DFT results

PBEsol run on ordered Mg0.5Zn0.5O(010) surface (Pmc21), slab thickness = 16.8 Å finished: ionization potential = 5.19 eV
LDA run on ordered MgS0.25Se0.75(11-20) surface (P-6m2), slab thickness = 11.1 Å finished: ionization potential = 5.55 eV
PBE run on tantalum oxide (Ta2O5) (Cmmm), (110) surface plane, slab thickness = 3.7 Å finished: ionization potential = 6.82 eV
LDA run on zinc blende InAs(110) surface, slab thickness = 13.1 Å finished: ionization potential = 4.95 eV [experiment: ionisation energy 5.31 eV (single crystal, (110) face, 2.5e+15 carriers per cm³, 300 K, photoelectric emission)]
PBE run on lanthanum lutetium oxide (LaLuO3), thin (11-20)-oriented layer, ca. 8 Å thick, in the ordered crystal's own setting, outermost La sites occupied by Y finished: ionization potential = 4.43 eV
LDA run on TlBiSeTe(11-20) surface (R3m), slab thickness = 8.7 Å finished: ionization potential = 4.80 eV
r²SCAN run on tin silicide (SnSi2) (I41/amd), (101) surface plane, H-terminated 8.0 Å slab finished: ionization potential = 4.57 eV
PBEsol run on ordered Na0.75Li0.25S(11-20) surface (P-6m2), slab thickness = 10.8 Å finished: ionization potential = 4.20 eV
PBE+D3(BJ) run on ordered Si0.5Ge0.25Sn0.25(11-20) surface (R3m), H-terminated 6.2 Å slab finished: ionization potential = 4.72 eV
PBE run on zinc blende AlAs(110) surface, slab thickness = 6.0 Å finished: ionization potential = 5.36 eV [experiment: AlAs (F-43m): ionisation energy 6 eV]
PBE0@PBE run on InAl2P2As(11-20) surface (P3m1), slab thickness = 4.0 Å finished: ionization potential = 6.49 eV
PBEsol run on wurtzite HgS(11-20) surface, slab thickness = 4.2 Å finished: ionization potential = 5.64 eV [experiment: HgS (phase not stated): ionisation energy 5.9 eV (photoelectric threshold)]
PBEsol run on ordered YGa0.5Al0.5N2(010) surface (Cm), slab thickness = 5.2 Å finished: ionization potential = 3.73 eV
AM05 run on InGaAl2N4 (P3m1), (11-20) surface, 6.5 Å film finished: ionization potential = 5.41 eV
HSE06@PBE run on theta-Al2O3(100) surface, slab thickness = 17.4 Å finished: ionization potential = 8.21 eV
HSE06@PBE run on ordered InSe0.5S0.5(100) surface (Pmn21), slab thickness = 8.2 Å finished: ionization potential = 6.30 eV
PBEsol run on zinc blende GaSb(110) surface (F-43m), slab thickness = 13.0 Å finished: ionization potential = 4.48 eV [experiment: ionisation energy 4.76 eV (single crystal, (110) face, photoelectric threshold)]
r²SCAN run on barium tin sulfide (BaSnS2) (P21/c), (010) surface plane, slab thickness = 12.1 Å finished: ionization potential = 4.03 eV
PBE run on Sr2TiSnO6 (I4/m), (100) surface, 5.6 Å film finished: ionization potential = 5.39 eV
PBE+D3 run on beta-Si3N4 (P63/m), (0001) surface, 7.3 Å film finished: ionization potential = 5.87 eV
LDA run on tungsten selenide (WSe2), ultrathin sheet finished: ionization potential = 5.37 eV
PBE run on CuPt-ordered Ga2PAs (R3m), (11-20) surface, 8.0 Å film finished: ionization potential = 5.04 eV
r²SCAN run on YSc2InN4 (I-4m2), (100) surface, 4.6 Å film finished: ionization potential = 3.65 eV
PBE run on aluminum scandium nitride (AlSc2N3) (I4/mmm), (001) surface plane, slab thickness = 13.1 Å finished: ionization potential = 3.10 eV